First-principles data

hexagonal Mo₄AlRuN₂ (#187), (1,1) superlattice; PET-MAD-S 1.6 (machine-learned potential); average volume per atom 12.5 Å3/atom
tetragonal GeSe₂ (#122); SCAN; average volume per atom 28.0 Å3/atom